First-principles data

Experimentally, SiO2 (phase not stated) has an electron affinity of 0.9 eV. Within GGA-PBEsol, the (001) surface of moganite (SiO2) in C2/c (13.7 Å film) is found to have an EA of 4.77 eV.
Within GGA-PBE, Bi replacing Si (site 4 of 4) in monoclinic Ti$_3$IrSi$_4$ in Pm (6.25% Bi doping) is found to have a density of states N(E) averaged over approximately E$_F$ ± 0.4 eV of 0.574 states/eV per atom.